DFT results

Calculations on (1,3-cyclohexadiene)(p-cymene)ruthenium adsorbed on a full inhibitor layer of acetylacetone (enol) (bound by Hacac → C5H7O2* + ½ H2; 2.5 per nm²), less one molecule per cell, on clean Ru(0001) surface (lateral cell area: 1.57 nm²) with rev-vdW-DF2//r²SCAN+rVV10 (remark: not checked against measurements) yield an energy of molecular adsorption, with negative values meaning bound of -0.87 eV.
Calculations on MoOF4 adsorbed on a full inhibitor layer of bis(dimethylamino)dimethylsilane (bound by SiMe2(NMe2)2 → SiC6H17N2* + ½ H2; 2.0 per nm²) on clean Mo(110) surface (lateral cell area: 1.54 nm²) with r²SCAN+rVV10 (remark: not checked against measurements; the inhibitors move aside, over an unknown barrier) yield an energy of molecular adsorption, with negative values meaning bound of -4.01 eV.
With ωB97M-V//r²SCAN+rVV10, we obtain for Mo(CO)6 adsorbed on a full inhibitor layer of 1,2,4-triazole (bound by triazole + NH2* → C2H2N3* + NH3; 3.4 per nm²), less one molecule per cell, on NH2/NH-terminated amorphous Si3N4 (4.3 NH2/nm², 4.3 NH/nm²) (lateral cell area: 1.16 nm²) (remark: not checked against measurements; one patch of a glass that a learned potential made; the slab has a lower form) an energy of molecular adsorption, with negative values meaning bound of -0.79 eV.
Calculations on Mo(CO)6 adsorbed on a full inhibitor layer of bis(dimethylamino)dimethylsilane (bound by SiMe2(NMe2)2 + H* → SiC4H12N* + C2H7N; 1.8 per nm²) on amorphous Al2O3 with 7.2×10¹⁴ OH/cm² (lateral cell area: 1.11 nm²) with r²SCAN+rVV10 (remark: not checked against measurements; one patch of a glass that a learned potential made; the slab has a lower form) yield an energy of molecular adsorption, with negative values meaning bound of -0.54 eV.
With optB88-vdW//r²SCAN+rVV10, we obtain for Mo(C6H6)2 adsorbed on methyl-terminated amorphous SiO2 with residual OH (2.8 Si-CH3 and 1.4 OH per nm²), a model of SiOCH (lateral cell area: 1.45 nm²) (remark: not checked against measurements; a structure isn't fully relaxed; one patch of a glass that a learned potential made; the slab may have a lower form) an energy of molecular adsorption, with negative values meaning bound of -0.88 eV.
With r²SCAN+rVV10, we obtain for bis(ethylcyclopentadienyl)ruthenium adsorbed on a full inhibitor layer of pyridine (bound by pyridine → C5H4N* + ½ H2; 4.7 per nm²), less one molecule per cell, on clean Cu(111) surface (lateral cell area: 1.48 nm²) (remark: not checked against measurements) an energy of molecular adsorption, with negative values meaning bound of -0.90 eV.
Calculations on MoO2Cl2 adsorbed on a full inhibitor layer of trimethoxy(phenyl)silane (bound by SiPh(OMe)3 → SiC8H11O2* + CH3O*; 1.1 per nm²), less one molecule per cell, on bare TiN(100) (1.78 nm² cell) with rev-vdW-DF2//r²SCAN+rVV10 (remark: not checked against measurements) yield an energy of molecular adsorption, with negative values meaning bound of -4.40 eV.
With optB88-vdW//r²SCAN+rVV10, we obtain for C6H6 adsorbed on bare W(110) (1.13 nm² cell) (remark: not checked against measurements) an energy of molecular adsorption, with negative values meaning bound of -2.24 eV.